Simulation summary

* In-Ga-Zn oxide (amorphous, 3:1:1 metal atomic ratio), O atom (bonded to 4 In at 2.08 to 2.36 Å), quenched structure 7, no defects: LAK on r2SCAN geometries (remark: such values missed their lab check; a learned potential made the glass) quadrupole coupling C_Q of ¹⁷O -1.84 MHz
* diamond-cubic germanium in Fd3̄m, no. 227, P_Ge–Vac_Ge complex, spin state with total moment 1 μB for defect charge -2 and 0 μB for defect charge -3: HISS (remark: such values missed their lab check) vertical emission energy if radiative (electron capture at charge -2) 0.11 eV, vertical photoionization energy (electron release from charge -3) 0.35 eV, vertical emission energy if radiative (hole capture at charge -3) 0.71 eV, vertical photoionization energy (hole release from charge -2) 0.95 eV
* gallium zinc oxide (amorphous, 5 Ga per 1 Zn), metal with a share of the trapped electrons at an O vacancy (charge 0): r2SCAN (remark: such values missed their lab check; a learned potential made the glass; some sites include a lasting rearrangement of the glass) size of the quadrupole coupling C_Q of ⁷¹Ga (mean over 60 sites where that is Ga) 22.5 MHz, size of the quadrupole coupling C_Q of ⁷¹Ga (lowest of 60 sites where that is Ga) 10.3 MHz, size of the quadrupole coupling C_Q of ⁷¹Ga (highest of 60 sites where that is Ga) 37.0 MHz, scatter (1σ) of the size of the quadrupole coupling C_Q of ⁷¹Ga (over 60 sites where that is Ga) 6.1 MHz, size of the quadrupole coupling C_Q of ⁷¹Ga (mean over the 50 sites where it's bonded to 3 O) 23.1 MHz, size of the quadrupole coupling C_Q of ⁷¹Ga (mean over the 10 sites where it's bonded to 4 O) 19.6 MHz
* In-Ga-Zn oxide (amorphous, 4:1:1 metal atomic ratio), O atom (bonded to 3 In and 1 Zn; 2.71 Å from the defect) at an O vacancy with one H 2.9 Å away (charge -1; as H on metal; the missing O was bonded to 3 In and 1 Zn; the metals nearest to the vacant site are In at 1.9 Å, In at 2.1 Å, Zn at 2.2 Å, In at 2.2 Å and In at 3.6 Å): r2SCAN (remark: not checked against measurements; a learned potential made the glass; it may ionize in a larger cell; metals trap two of the electrons, and in HSE06 such forms are almost never as stable as charge +1; without the cell's charged background, about 0.2 eV higher per unit of positive charge; with the core hole its sign may differ) initial-state O 1s binding-energy shift (relative to its element's mean in the defect-free film) 0.16 eV, initial-state O 1s binding-energy shift (relative to the same atom without the defect) -0.02 eV
* reaction AlH3(N(CH3)3)* → AlH3* + N(CH3)3* on Al/Ni-terminated NiAl(110) precovered with 3.7 (Cp) per nm², slab cell with a surface area of 1.64 nm²: harmonic transition-state theory on RPBE//rev-vdW-DF2 (remark: only an estimate, as no saddle converged; may be too fast, as any rise to the separated fragments isn't counted) log10 of the reaction probability per collision from the gas (300 °C, if the layer doesn't block it) -7.7
* an O vacancy with added H and F near the interface of amorphous HfO2 on amorphous SiO2, 1.2 Å into the amorphous HfO2 from interface 1: r2SCAN (remark: one site in one model; a nearby site is lower; a lower state of another sort isn't counted; a lower structure may be missing; not checked against measurements) passivation reaction energy (negative if exothermic) exchanging atoms with H2 molecules and F2 molecules (Fermi level at mid-gap of amorphous HfO2) -5.18 eV, passivation reaction energy (negative if exothermic) from HF (Fermi level at mid-gap of amorphous HfO2) -2.36 eV
* diamond cubic Si in Fd-3m, Pt on Si's site next to interstitial Li, net spin 1 μB at charge 0 and 2 μB at charge -1: r2SCAN (remark: the spin is unsure; such energies were too low in their lab check) vertical photoionization energy (electron release from charge -1) 0.16 eV, vertical emission energy if radiative (hole capture at charge -1) 0.62 eV
* bilayer of HfSSe (S-Hf-Se from the bottom) on GaSe midway between AbbA BcA and AbbA CaB stacking, sites labeled bottom to top, uppercase for anions and lowercase for cations, strained to the same lattice parameter: HSE06-D3(BJ) on r2SCAN+rVV10 geometries (remark: not checked against measurements) electrostatic potential step (vacuum above minus below) -53.7 mV
* As vacancy with added S near the interface of Al₂O₃ on cation-terminated In₀.₅Ga₀.₅As(001), interface 1 (cation-terminated upper (001) face of In₀.₅Ga₀.₅As under Al₂O₃), 2.0 Å into In₀.₅Ga₀.₅As: HSE06 (remark: one site in one model; one charge is only metastable; this method missed its lab check) transition level above valence band of In0.5Ga0.5As (+1/0) 1.41 eV, transition level above valence band of In0.5Ga0.5As (+1/-1) 1.30 eV, transition level above valence band of In0.5Ga0.5As (0/-1) 1.19 eV
* 4H-silicon carbide in P6₃mc, no. 186, As_Si–Sc_Si complex, on a hexagonal Si lattice site and a quasi-cubic Si lattice site, respectively, total spin moment 1 μB in the +1 charge state and 0 μB in the 0 charge state: HISS (remark: such values missed their lab check) vertical emission energy if radiative (electron capture at charge +1) 2.72 eV, vertical photoionization energy (hole release from charge +1) 0.96 eV
* MgO in Fm-3m, Al on Mg's site next to B on Mg's site, charge +1, spin 1/2, about Cs symmetry, nucleus: B with 3 O at 1.53 Å and 3 Mg at 2.53 Å, part of the defect and with the most spin: r2SCAN on HSE06 geometries quadrupole coupling eQVzz/h of ¹¹B -1.55 MHz, net spin on the atom (in its Voronoi cell) 0.658 electrons
* GaN(0001):Cl (3 Cl per 4 top Ga), reaction Ga* + Cl* + Hacnac(g) → Ga(acnac)* + HCl(g) (acnac = 4-iminopent-2-en-2-olate) at a top Ga atom (originally bonded to 3 N and 2 Cl), 1.05 nm² slab cell: rev-vdW-DF2//r2SCAN+rVV10 (remark: not checked against measurements; the polar slab has an unscreened field) reaction energy of the ligand's uptake 0.18 eV
* W substituting for Hf next to a S vacancy in free-standing monolayer 1T-HfS₂: r2SCAN+rVV10 (remark: such values missed their lab check) transition level above valence band (+2/+1) 0.48 eV, transition level below conduction band (+2/+1) 1.15 eV, transition level relative to the vacuum level (+2/+1) -6.23 eV, transition level above valence band (+1/0) 1.30 eV, transition level below conduction band (+1/0) 0.32 eV, transition level relative to the vacuum level (+1/0) -5.40 eV
* ruthenium in P6₃/mmc, no. 194, P_Ru defect, periodic simulation cell of 96 sites: r2SCAN middle principal value of the elastic dipole tensor -2.8 eV, highest principal value of the elastic dipole tensor -2.5 eV
* the reaction SiH3N(CH3)2* → N(CH3)2* + SiH3* on Co/Si-terminated CoSi(100) precovered with 1.9 (EtCp) per nm², 1.56 nm² cell: optB88-vdW//rev-vdW-DF2 (remark: the same calculation in rev-vdW-DF2 missed its lab check on clean surfaces' barriers; only an estimate, as no saddle converged; the clean surface's cell may differ in width) energy of the transition state less that on the clean surface, both relative to the gas 0.31 eV
* substrate-free brookite-type TiO₂ film ((001) orientation, 6 cation layers), 1 oxygen per 50 Å² of each face exchanged for 2 chlorine apiece, indices for lattice parameters 9.2, 5.4 and 5.1 Å: PBEsol on r2SCAN+rVV10 geometries (remark: not checked against measurements; these methods wrongly put other TiO2 phases below rutile) energy relative to the bulk rutile (P42/mnm) phase and free HCl and H2O at 0 K 97.2 meV per cation, energy of the crystal that it was cut from relative to the bulk rutile (P42/mnm) phase -41.9 meV per cation